Q: What does PBEsol ΔSCF on r2SCAN+rVV10 geometries give for a surface Mo atom (bonded to 10 Mo, and to O and C of the adsorbate; level with the adsorbate-free surface's top heavy atom; one of 4 alike) beside intact adsorbed dicobalt hexacarbonyl tert-butylacetylene on bare Mo(110) surface (coverage 0.65 per nm²) (remark: its lab check passed, but had no case like this; partly dissociated, with a bond stretched by over 18%)?
A: The core-level Mo 3d5/2 binding energy (from the Fermi level, calibrated to one measured line) is 227.82 eV and the core-level Mo 3d5/2 binding-energy shift (relative to the substrate's own line) is -0.07 eV.